[DD-RSH-CAM] orthorhombic Si2ON2 (space group Cmc21), Si-site B: nearest-neighbour distance dNN of B (neighbour: O), charge +1 = 1.42 Å, magnitude of the B displacement from its lattice site for defect charge +1 = 0.06 Å, nearest-neighbour distance dNN of B (neighbour: O), charge 0 = 1.45 Å, magnitude of the B displacement from its lattice site for defect charge 0 = 0.13 Å, nearest-neighbour distance dNN of B (neighbour: O), charge -1 = 1.47 Å, magnitude of the B displacement from its lattice site for defect charge -1 = 0.04 Å
[DFT-r2SCAN] cubic In2O3, B interstitial: nearest-neighbour distance dNN of B (neighbour: O), charge +3 = 1.49 Å
[DFT-HSE06] C-type Dy2O3, O-site B: nearest-neighbour distance dNN of B (neighbour: O), charge +5 = 1.48 Å, magnitude of the B displacement from its lattice site for defect charge +5 = 2.67 Å, nearest-neighbour distance dNN of B (neighbour: O), charge +4 = 1.49 Å, magnitude of the B displacement from its lattice site for defect charge +4 = 2.78 Å, nearest-neighbour distance dNN of B (neighbour: O), charge +3 = 1.39 Å, magnitude of the B displacement from its lattice site for defect charge +3 = 2.25 Å
[DD-RSH-CAM] rhombohedral ZnInGaO4 (space group R3m), Zn-site B: nearest-neighbour distance dNN of B (neighbour: O), charge +1 = 1.54 Å, magnitude of the B displacement from its lattice site for defect charge +1 = 0.05 Å
[DD-RSH-CAM] rutile SnO2 (space group P42/mnm), Sn-site B: nearest-neighbour distance dNN of B (neighbour: O), charge -1 = 1.40 Å, magnitude of the B displacement from its lattice site for defect charge -1 = 1.19 Å
[DFT-HSE06] monoclinic Ga2O3, O-site B, 4i Wyckoff site, 3 Ga neighbours, mean distance 1.91 Å (remark: this charge state isn't settled): nearest-neighbour distance dNN of B (neighbour: O), charge +5 = 1.47 Å, magnitude of the B displacement from its lattice site for defect charge +5 = 3.44 Å, nearest-neighbour distance dNN of B (neighbour: O), charge +3 = 1.46 Å, magnitude of the B displacement from its lattice site for defect charge +3 = 1.79 Å, nearest-neighbour distance dNN of B (neighbour: O), charge +1 = 1.54 Å, magnitude of the B displacement from its lattice site for defect charge +1 = 1.71 Å
[DFT-HSE06] triclinic ordered Hf0.5Zr0.5O2 (space group P-1), Zr-site B, ordered alloy: nearest-neighbour distance dNN of B (neighbour: O), charge +3 = 1.38 Å, magnitude of the B displacement from its lattice site for defect charge +3 = 1.30 Å, nearest-neighbour distance dNN of B (neighbour: O), charge -1 = 1.37 Å, magnitude of the B displacement from its lattice site for defect charge -1 = 1.27 Å
[DD-RSH-CAM] sapphire (Al2O3), Al-site B: nearest-neighbour distance dNN of B (neighbour: O), charge +4 = 1.39 Å, magnitude of the B displacement from its lattice site for defect charge +4 = 0.89 Å, nearest-neighbour distance dNN of B (neighbour: O), charge +3 = 1.44 Å, magnitude of the B displacement from its lattice site for defect charge +3 = 0.72 Å, nearest-neighbour distance dNN of B (neighbour: O), charge +1 = 1.40 Å, magnitude of the B displacement from its lattice site for defect charge +1 = 0.83 Å
[DFT-r2SCAN] tetragonal HfSiO4 (space group I41/amd), Si-site B: nearest-neighbour distance dNN of B (neighbour: O), charge +1 = 1.39 Å, magnitude of the B displacement from its lattice site for defect charge +1 = 0.50 Å, nearest-neighbour distance dNN of B (neighbour: O), charge 0 = 1.46 Å, magnitude of the B displacement from its lattice site for defect charge 0 = 0.14 Å
[DD-RSH-CAM] rutile GeO2 (space group P42/mnm), Ge-site B (remark: this charge state isn't settled): nearest-neighbour distance dNN of B (neighbour: O), charge -1 = 1.40 Å, magnitude of the B displacement from its lattice site for defect charge -1 = 1.01 Å
[DD-RSH-CAM] monoclinic WO3 (space group P21/c), O-site B, occupying 4e with 2 W neighbours at an average 1.91 Å (remark: this charge state isn't settled): nearest-neighbour distance dNN of B (neighbour: O), charge +5 = 1.34 Å, magnitude of the B displacement from its lattice site for defect charge +5 = 1.69 Å, nearest-neighbour distance dNN of B (neighbour: O), charge +4 = 1.35 Å, magnitude of the B displacement from its lattice site for defect charge +4 = 1.84 Å
[DD-RSH-CAM] rutile (TiO2), B interstitial (remark: this charge state isn't settled): nearest-neighbour distance dNN of B (neighbour: O), charge +3 = 1.48 Å, nearest-neighbour distance dNN of B (neighbour: O), charge +2 = 1.47 Å